Computed values

DD-PBE0 on HSE06 geometries gives S on O's site next to Ti on Hf's site in monoclinic HfO2 in P21/c (charge -2, spin 1, on the O site with 3 Hf at a mean 2.08 Å, about C1 symmetry, nucleus: Hf with 6 O at 2.05 to 2.32 Å and 1 S at 2.36 Å, 4.42 Å from the atom with the most spin) (remark: hardly checked against measurements for such a metal; the isotropic part lacks core polarization) an isotropic component of the ¹⁷⁷Hf hyperfine tensor of 6.00 MHz and a ¹⁷⁷Hf dipolar HFC A_dip (A∥ = A_iso + 2A_dip) of 0.28 MHz.